Computed values

monoclinic C11H10ClNO3 in P2_1 by hybrid DFT (HSE06) → computed minimum direct energy gap 3.68 eV, computed Eg^SOC 3.68 eV